Simulation summary

ScZrRh2 (Fm-3m, #225) by SCAN => calculated band gap Eg 0.00 eV
ordered GaP0.8As0.2 (I-4m2, #119) by PET-OMAD-S (machine-learned potential) (remark: without LO-TO splitting) => top zone-centre optical mode 369 cm-1